First-principles data

compound; space group; system; method; result
Cd2Zn3S2Te3; R3m; at 1 GPa; HSE; "lattice constant a 4.236 Å; lattice constant c 52.22 Å; density 5.328 g/cm³; mean distance to the nearest neighbour 2.546 Å; shortest distance from Zn to its first shell of neighbours 2.328 Å; longest distance from Zn to its first shell of neighbours 2.631 Å"
AlGeO3; P-31m, trigonal; at a pressure of 2.5 GPa; r²SCAN; change in volume -1.677 %
Ga4BP5; I-4m2, tetragonal; -; r²SCAN; "lattice constant a 3.706 Å; lattice constant c 26.78 Å; density 4.014 g/cm³; mean distance to the nearest neighbour 2.268 Å"
SrIn2O4; P21/m; -; GGA-PBEsol; "lattice constant a 6.266 Å; lattice constant b 4.296 Å; lattice constant c 7.760 Å; density 6.178 g/cm³; mean distance to the nearest neighbour 2.209 Å; β of the conventional cell 101.1 °"
Y3AlN; Pm-3m, cubic; -; HSE; "density of states within about 0.2 eV of the Fermi level 0.352 states/eV per atom; shear modulus (Hill average) 73.68 GPa; Young's modulus (Hill average) 175.3 GPa; elastic constant C11 195.2 GPa; elastic constant C12 43.51 GPa; elastic constant C44 72.29 GPa"
YPdSn; P-62m, hexagonal; -; r²SCAN; bulk modulus 103 GPa
Pb2SSe; C2/m, monoclinic; -; r²SCAN+rVV10+SOC; volume 27.4 Å³ per atom
V2In; I4/mmm; -; OFR2; "density of states within about 0.2 eV of the Fermi level 0.675 states/eV per atom; mean Fermi velocity 3.577 10⁵ m/s"